{"formula": "orthorhombic ordered Sn0.5Ge0.25Si0.25O2", "sg": "Cmm2", "case": "neutral Sn vacancy (site 1 of 2), 24-atom host supercell", "xc": "DFT-PBE", "net magnetic moment of the simulation cell (spin only) [Bohr magnetons]": 3.969, "maximum site-projected spin moment [Bohr magnetons]": 0.446}
{"formula": "rhombohedral Ga2InO6Sc", "sg": "R3", "case": "Sn incorporated on the Ga sublattice (site 2 of 2), with 25% tin", "xc": "PW91", "remark": "doubtful", "net magnetic moment of the simulation cell (spin only) [Bohr magnetons]": 0.002, "maximum site-projected spin moment [Bohr magnetons]": 0.001}
{"formula": "orthorhombic AlCdInO4", "sg": "Imma", "case": "neutral Cd vacancy, 28-atom host supercell", "xc": "DFT-PBE", "net magnetic moment of the simulation cell (spin only) [Bohr magnetons]": 1.999, "maximum site-projected spin moment [Bohr magnetons]": 0.425}
{"formula": "tetragonal ordered Ga0.5Al0.5Sb", "sg": "P-4m2", "case": "neutral Sb-on-Al antisite defect, 32-atom host supercell", "xc": "DFT-PBEsol", "remark": "doubtful", "net magnetic moment of the simulation cell (spin only) [Bohr magnetons]": 0.143, "maximum site-projected spin moment [Bohr magnetons]": 0.014}
{"formula": "MgZnAl4O8", "sg": "I-4m2", "case": "Pb substituting for Al, 1 in 8", "xc": "DFT-PBEsol", "remark": "doubtful", "net magnetic moment of the simulation cell (spin only) [Bohr magnetons]": 0.230, "maximum site-projected spin moment [Bohr magnetons]": 0.060}
{"formula": "tetragonal CoTe2Zn", "sg": "P-4m2", "case": "neutral Co self-interstitial, (001)-oriented, in-plane biaxial strain of +3%, supercell size 32 atoms", "xc": "DFT-r2SCAN", "remark": "doubtful: the moment doesn't fit the electron count, so bands are partly filled on this k-mesh", "net magnetic moment of the simulation cell (spin only) [Bohr magnetons]": 2.333, "maximum site-projected spin moment [Bohr magnetons]": 2.103}
{"formula": "tetragonal NbO8Si2Y", "sg": "I-4", "case": "N incorporated on the O sublattice (site 1 of 2), substituted fraction x = 1/16", "xc": "DFT-PBEsol", "net magnetic moment of the simulation cell (spin only) [Bohr magnetons]": 1}
{"formula": "monoclinic BaIO2Sc", "sg": "C2/c", "case": "Te incorporated on the I sublattice, substituted fraction x = 1/6", "xc": "PW91", "net magnetic moment of the simulation cell (spin only) [Bohr magnetons]": 1, "maximum site-projected spin moment [Bohr magnetons]": 0.360}
{"formula": "cubic AuRb", "sg": "Pm-3m", "case": "Hg incorporated on the Au sublattice, substituted fraction x = 1/16", "xc": "r²SCAN+D4", "remark": "doubtful", "net magnetic moment of the simulation cell (spin only) [Bohr magnetons]": 0.248, "maximum site-projected spin moment [Bohr magnetons]": 0.028}
{"formula": "cubic Li2S", "case": "Cl incorporated on the S sublattice, with 12.5% chlorine", "xc": "DFT (LDA)", "remark": "doubtful", "net magnetic moment of the simulation cell (spin only) [Bohr magnetons]": 0.015, "maximum site-projected spin moment [Bohr magnetons]": 0.000}
{"formula": "SnGeSi2O8", "sg": "Pm", "case": "Al substituting for Si (site 1 of 2), 25% Al", "xc": "WC", "remark": "doubtful", "net magnetic moment of the simulation cell (spin only) [Bohr magnetons]": 0.125, "maximum site-projected spin moment [Bohr magnetons]": 0.022}
{"formula": "MgCuO3", "sg": "R-3", "case": "neutral Mg vacancy, 40-atom cell", "xc": "rev-vdW-DF2+U", "net magnetic moment of the simulation cell (spin only) [Bohr magnetons]": 6, "maximum site-projected spin moment [Bohr magnetons]": 0.743}
{"formula": "monoclinic FeKSe2", "sg": "C2", "case": "neutral Fe vacancy, 32-atom host supercell", "xc": "DFT-r2SCAN", "net magnetic moment of the simulation cell (spin only) [Bohr magnetons]": 2, "maximum site-projected spin moment [Bohr magnetons]": 3.346}
{"formula": "rhombohedral ordered Mg0.5Cd0.25Zn0.25O", "sg": "R-3m", "case": "neutral Zn vacancy, 32-atom host supercell", "xc": "DFT-PBEsol", "net magnetic moment of the simulation cell (spin only) [Bohr magnetons]": 2.001, "maximum site-projected spin moment [Bohr magnetons]": 0.176}
{"formula": "trigonal MgO3Zn2", "sg": "P-3m1", "case": "neutral Zn vacancy, 24-atom supercell under +3% (0001) biaxial strain ({111} of the parent cubic lattice)", "xc": "DFT-PBEsol", "net magnetic moment of the simulation cell (spin only) [Bohr magnetons]": 2, "maximum site-projected spin moment [Bohr magnetons]": 0.251}
{"formula": "trigonal BrGe3I5", "sg": "P3m1", "case": "neutral Br vacancy, 36-atom host supercell", "xc": "rVV10", "remark": "doubtful: the moment doesn't fit the electron count, so bands are partly filled on this k-mesh", "net magnetic moment of the simulation cell (spin only) [Bohr magnetons]": 0.778, "maximum site-projected spin moment [Bohr magnetons]": 0.108}